DFT results

Compound  Space group  Method  Result
molybdenum diphosphide  C2/m, #12  DFT (r2SCAN)  per-atom electron population of the occupied Mo(4d) states 5.5; EF-referenced center of mass of the occupied Mo 4d partial DOS -3.51 eV; per-atom electron population of the occupied P(3p) states 3.3; EF-referenced center of mass of the occupied P 3p partial DOS -4.65 eV
BMnO₃  P1̄, #2  r2SCAN+U  per-atom electron population of the occupied Mn(3d) states 4.9; manganese 3d band centre (filled states only, valence band top at zero) -4.15 eV; per-atom electron population of the occupied B(2p) states 1.0; boron 2p band centre (filled states only, valence band top at zero) -6.20 eV; per-atom electron population of the occupied O(2p) states 5.0; oxygen 2p band centre (filled states only, valence band top at zero) -4.59 eV
AsO₆ScSr₂  Fm3̄m, #225  DFT (r2SCAN)  per-atom electron population of the occupied O(2p) states 5.1; oxygen 2p band centre (filled states only, valence band top at zero) -2.33 eV
GdLuS₃  Cmcm, #63  DFT (r2SCAN)  per-atom electron population of the occupied Gd(5d) states 1.8; per-atom electron population of the occupied Gd(4f) states 7.1; gadolinium 4f band centre (filled states only, valence band top at zero) -4.86 eV; per-atom electron population of the occupied Lu(5d) states 1.9; per-atom electron population of the occupied Lu(4f) states 14; lutetium 4f band centre (filled states only, valence band top at zero) -4.19 eV
Ag4SbS4  Cmcm  DFT (r2SCAN)  per-atom electron population of the occupied Ag(4d) states 9.8; EF-referenced center of mass of the occupied Ag 4d partial DOS -3.73 eV; per-atom electron population of the occupied Sb(5s) states 1.7; EF-referenced center of mass of the occupied Sb 5s partial DOS -9.70 eV; per-atom electron population of the occupied Sb(5p) states 2.4; per-atom electron population of the occupied S(3p) states 4.8
Ir₄MgSc₅  P4/mmm, #123  DFT (r2SCAN)  per-atom electron population of the occupied Sc(3d) states 1.9; EF-referenced center of mass of the occupied Sc 3d partial DOS -2.86 eV; per-atom electron population of the occupied Ir(5d) states 8.1; EF-referenced center of mass of the occupied Ir 5d partial DOS -3.30 eV
GaMn₄Mo  F4̄3m, #216  DFT (r2SCAN)  per-atom electron population of the occupied Mo(4d) states 5.4; EF-referenced center of mass of the occupied Mo 4d partial DOS -2.58 eV; per-atom electron population of the occupied Mn(3d) states 5.9; EF-referenced center of mass of the occupied Mn 3d partial DOS -2.48 eV; per-atom electron population of the occupied Ga(4s) states 1.2; EF-referenced center of mass of the occupied Ga 4s partial DOS -7.77 eV
alpha-tetraphosphorus tetrasulfide  C2/c, #15  r2SCAN+rVV10  per-atom electron population of the occupied P(3p) states 3.1; per-atom electron population of the occupied S(3p) states 4.3; sulfur 3p band centre (filled states only, valence band top at zero) -3.39 eV
BaIn₂Zn₂  P4/nmm, #129  DFT (r2SCAN)  per-atom electron population of the occupied In(5p) states 3.0; EF-referenced center of mass of the occupied In 5p partial DOS -2.14 eV
Sb₆SnTe₁₀  R3̄m, #166  r2SCAN+rVV10  per-atom electron population of the occupied Sn(5s) states 1.9; tin 5s band centre (filled states only, valence band top at zero) -6.37 eV; per-atom electron population of the occupied Sn(5p) states 2.0; per-atom electron population of the occupied Sb(5s) states 1.9; antimony 5s band centre (filled states only, valence band top at zero) -9.24 eV; per-atom electron population of the occupied Sb(5p) states 2.8
FISeTl₄  P2₁/m, #11  r2SCAN+rVV10  per-atom electron population of the occupied Tl(6s) states 1.8; thallium 6s band centre (filled states only, valence band top at zero) -4.76 eV; per-atom electron population of the occupied Tl(6p) states 0.8; thallium 6p band centre (filled states only, valence band top at zero) -3.32 eV; per-atom electron population of the occupied Se(4p) states 4.5; selenium 4p band centre (filled states only, valence band top at zero) -1.71 eV
Al₄Ti₂Zr₃  C2/m, #12  DFT (r2SCAN)  per-atom electron population of the occupied Zr(4d) states 3.2; EF-referenced center of mass of the occupied Zr 4d partial DOS -1.71 eV; per-atom electron population of the occupied Ti(3d) states 2.9; EF-referenced center of mass of the occupied Ti 3d partial DOS -1.20 eV; per-atom electron population of the occupied Al(3p) states 2.4; EF-referenced center of mass of the occupied Al 3p partial DOS -2.50 eV